First-principles data

Calculations on monoclinic Ni₃Sn₄(100) grown on cubic GaP(110) with r²SCAN+rVV10 yield a shortest distance across of 2.20 Å and an interface dipole of -0.77 eV.
With r²SCAN+rVV10, we obtain for tetragonal WSi₂(001) grown on tetragonal BaS₃(001) a shortest distance across of 2.11 Å and an interface dipole of -0.35 eV.
Calculations on monoclinic Ir₄Si₅(001) grown on tetragonal BaHfN₂(001) with r²SCAN+rVV10 yield a shortest distance across of 1.77 Å and an interface dipole of 4.13 eV.
With r²SCAN+rVV10, we obtain for cubic ScAs(100) grown on monoclinic CaGa₄O₇(110) a shortest distance across of 1.99 Å and an interface dipole of 0.54 eV.
With r²SCAN+rVV10, we obtain for AuCu3-type TmIn₃(111) grown on rhombohedral MoS₂(0001) a shortest distance across of 2.87 Å and an interface dipole of -0.55 eV.
With r²SCAN+rVV10, we obtain for L10 MnPt(001) grown on cubic BaS(100) a shortest distance across of 2.68 Å and an interface dipole of 2.31 eV.
Calculations on hexagonal LiPd(101̄0) grown on monoclinic Ga₂O₃(100) with r²SCAN+rVV10 yield a shortest distance across of 1.91 Å and an interface dipole of -1.21 eV.
Calculations on P4/mmm TiAlN2(001) [rock salt (100)] on Fm-3m SrO(100) with r²SCAN+rVV10 yield a shortest distance across of 1.84 Å and an interface dipole of 2.12 eV.
With r²SCAN+rVV10, we obtain for rhombohedral SrSn₂As₂(0001) grown on orthorhombic BiF₃(100) a shortest distance across of 2.94 Å and an interface dipole of -0.87 eV.
With r²SCAN+rVV10, we obtain for bcc V(110) grown on tetragonal HfO₂(100) a shortest distance across of 1.94 Å and an interface dipole of 2.98 eV.
Calculations on antiperovskite Ti₃AlC(100) grown on cubic GeTe(100) with r²SCAN+rVV10 yield a shortest distance across of 2.00 Å and an interface dipole of 0.40 eV.
With r²SCAN+rVV10, we obtain for I4/mmm Gd2BiO2(001) on Cmc21 Bi2SiO5(100) a shortest distance across of 2.37 Å and an interface dipole of -1.19 eV.
With r²SCAN+rVV10, we obtain for cubic NbN(100) grown on perovskite GdScO₃(100) a shortest distance across of 2.06 Å and an interface dipole of 0.15 eV.
With r²SCAN+rVV10, we obtain for fcc Pd(100) grown on cubic MgTe₂(100) a shortest distance across of 2.50 Å and an interface dipole of 0.21 eV.
With r²SCAN+rVV10, we obtain for P6422 TaSi2(0001) on Fm-3m YB12(111) a shortest distance across of 2.07 Å.
With r²SCAN+rVV10, we obtain for cubic FeNi₃(110) grown on cubic ZrO₂(110) a shortest distance across of 1.92 Å and an interface dipole of 1.12 eV.
With r²SCAN+rVV10, we obtain for cubic GaAs(100) grown on spinel ZnCr₂O₄(100) a shortest distance across of 1.90 Å and an interface dipole of -0.43 eV.
Calculations on hexagonal Cr₂AlC(0001) grown on WC-type ZrTe(101̄1) with r²SCAN+rVV10 yield a shortest distance across of 2.59 Å and a contact potential of 1.45 eV.
With r²SCAN+rVV10, we obtain for NaCl-type TbTe(100) grown on SiO₂(001) (P4₁2₁2) a shortest distance across of 2.03 Å.
With r²SCAN+rVV10, we obtain for P63/mmc AlTi4N3(0001) on Cmcm BaZnOS(010) a shortest distance across of 2.42 Å and an interface dipole of 1.38 eV.
With r²SCAN+rVV10, we obtain for CsCl-type NdCd(100) grown on rock-salt NiO(100) a shortest distance across of 2.31 Å and an interface dipole of -0.83 eV.
Calculations on P-3m1 Ta2C(0001) on F-43m ErAuSn(110) with r²SCAN+rVV10 yield a shortest distance across of 2.79 Å and an interface dipole of 1.04 eV.
Calculations on tetragonal TiSb₂(101) grown on skutterudite CoSb₃(110) with r²SCAN+rVV10 yield a shortest distance across of 2.25 Å.
Calculations on hexagonal Pd₂Ge(101̄1) grown on tetragonal MnF₂(110) with r²SCAN+rVV10 yield a shortest distance across of 2.33 Å and an interface dipole of -0.62 eV.
With r²SCAN+rVV10, we obtain for P63/mmc Mg(0001) on Pm-3m SrTiO3(100) a shortest distance across of 1.96 Å and an interface dipole of 0.02 eV.
Calculations on cubic ZrN(100) grown on sillenite Bi₁₂GeO₂₀(100) with r²SCAN+rVV10 yield a shortest distance across of 1.96 Å.
Calculations on α-Ga(111) grown on cubic GeTe(110) with r²SCAN+rVV10 yield a shortest distance across of 2.66 Å and an interface dipole of -0.21 eV.
Calculations on P4/mmm TiAl(001) on P-1 Nb2Se9(001) with r²SCAN+rVV10 yield a shortest distance across of 2.47 Å and an interface dipole of -0.37 eV.
Calculations on hexagonal Sc₅Si₃(101̄1) grown on orthorhombic ZnSb(001) with r²SCAN+rVV10 yield a shortest distance across of 2.44 Å and an interface dipole of -1.17 eV.
Calculations on P63/mmc PtSb(10-11) on F-43m ZnTe(110) with r²SCAN+rVV10 yield a shortest distance across of 2.49 Å and an interface dipole of 0.40 eV.
Calculations on A15 Nb₃Te(100) grown on tetragonal AlInP₂(100) [zincblende (110)] with r²SCAN+rVV10 yield a shortest distance across of 2.32 Å and an interface dipole of -0.83 eV.
With r²SCAN+rVV10, we obtain for Pnma PdGe(111) on Cmcm KCuO2(010) a shortest distance across of 2.15 Å and an interface dipole of 2.49 eV.